[PBE] Zn₂PbSn (Pm): mean bond length between the Sn site and its 7 nearest neighbours = 3.054 Å
[PBEsol] Hf2ZrSnO8 (Pm): mean bond length between the Sn site and its 7 nearest neighbours = 2.164 Å
[PBEsol] ZrSnO₄ (Pc) (remark: doubtful): mean bond length between the Sn site and its 7 nearest neighbours = 2.214 Å